When the reaction SiH2Cl2(g) → SiHCl2* + H* (dissociative adsorption) at the two atoms of one dimer (bare Si and bare Si) on clean, fully strained Si0.75Ge0.25(001)-2×1, lattice-matched in plane to Si (strain −1.0%) (2.36 nm² surface cell) is calculated with rev-vdW-DF2//r2SCAN+rVV10 (remark: r2SCAN+rVV10 missed its lab check on barriers; one random arrangement of the alloy), the ΔE‡ (from the adsorbed state) is 0.36 eV, the ΔE_TS with reactants at infinite separation as reference is -0.01 eV, the reverse activation energy is 2.18 eV and the maximum uphill energy along the reaction pathway, from any state to any later one is 0.36 eV.

We ran ωB97M-V/C-PCM//B3LYP-D4 on the cleavage of the Si–N bond by HF in water for the Si(NH2)3-NHBH2 cluster model of SiBN (1 M etchant, 3 more waters treated explicitly, associative channel) (remark: this method missed its lab check) and found that its product-complex free energy at 25 °C, referenced to the free reactants is -76.3 kJ/mol.